Simulation summary

O-covered Ir(111) (0.25 ML, fcc sites, 2×2), surface Ir atom (bonded to 9 Ir, and to C and Cr of the adsorbate; 1.2 Å below the adsorbate-free surface's top heavy atom) beside reacted Cr(CO)6 (split into C4CrO4 (on Ir), CO2 (with O from the slab, with no bond to the surface) and CO (on Ir)), adsorbed at a surface density of 0.98 × 10¹⁴ per cm²
functional: r²SCAN on r²SCAN+rVV10 geometries
remark: other products may be lower
Bader effective charge of iridium in the ground state: -0.07 e
atoms-in-molecules (AIM) charge on Ir with the core vacancy present and its charge counted: -0.23 e